Calculated properties

[PBE] Cu7Sb2S9 (C2): ρ = 4.57 g/cc, energy relative to competing phases = -1 meV per atom, cohesive energy of the solid = 3.43 eV atom⁻¹, DOS at the Fermi level = 0.33 per eV per atom
[PBE] AsFeNb (F-43m): ρ = 8.03 g/cc, cohesive energy of the solid = 5.48 eV atom⁻¹
[r2SCAN] BaLaSn2Zn2 (P-3m1): ρ = 6.16 g/cc, energy relative to competing phases = 15 meV per atom, cohesive energy of the solid = 3.26 eV atom⁻¹, DOS at the Fermi level = 0.48 per eV per atom
[r2SCAN] AlNiPt (P-3m1): ρ = 11.86 g/cc, energy relative to competing phases = 62 meV per atom, cohesive energy of the solid = 5.34 eV atom⁻¹, DOS at the Fermi level = 0.44 per eV per atom
[r²SCAN+U] K2Mn3O9V2 (P-3m1): ρ = 3.45 g/cc, energy relative to competing phases = 95 meV per atom
[PBE] BeCl4Li2 (Ama2): ρ = 1.81 g/cc, energy relative to competing phases = 35 meV per atom, cohesive energy of the solid = 3.48 eV atom⁻¹
[r²SCAN+rVV10] HfF4 (I4/mmm): ρ = 6.57 g/cc, energy relative to competing phases = 145 meV per atom, cohesive energy of the solid = 6.02 eV atom⁻¹ [observed: HfF4 (C2/c): cohesive energy 5.97 eV per atom (heats of formation); HfF4 (monoclinic, C2/c): density 7.13 g/cm³]
[r2SCAN] stannite Cu2GeS4Zn (I-42m): ρ = 4.41 g/cc, energy relative to competing phases = -1 meV per atom, cohesive energy of the solid = 3.68 eV atom⁻¹ [observed: density 4.354 g/cm³ (stannite, 300 K, X-ray)]
[r²SCAN+rVV10] Ca2Cl6Pb (Immm): ρ = 3.58 g/cc, energy relative to competing phases = 42 meV per atom, cohesive energy of the solid = 4.03 eV atom⁻¹
[r²SCAN+rVV10] Cu3I4Rb (P2): ρ = 4.94 g/cc, energy relative to competing phases = 35 meV per atom, cohesive energy of the solid = 2.92 eV atom⁻¹
[PBE] Lu2O12W3 (P-4): ρ = 5.00 g/cc, energy relative to competing phases = 84 meV per atom, cohesive energy of the solid = 6.78 eV atom⁻¹
[r²SCAN+U] Cr3Li5O8 (F222): ρ = 3.95 g/cc, DOS at the Fermi level = 0.206 per eV per atom
[r2SCAN] Li3O4Ta (P2/c): ρ = 5.93 g/cc, energy relative to competing phases = -25 meV per atom, cohesive energy of the solid = 5.70 eV atom⁻¹
[r²SCAN+U+rVV10] PbMn2O4 (Ama2): ρ = 7.33 g/cc, energy relative to competing phases = 48 meV per atom
[r2SCAN] CrNaTe2 (R-3m): ρ = 5.19 g/cc, energy relative to competing phases = 12 meV per atom, cohesive energy of the solid = 3.03 eV atom⁻¹
[r2SCAN] Al8Fe4Ni (R-3m): ρ = 4.28 g/cc, energy relative to competing phases = 113 meV per atom, cohesive energy of the solid = 4.22 eV atom⁻¹, DOS at the Fermi level = 0.33 per eV per atom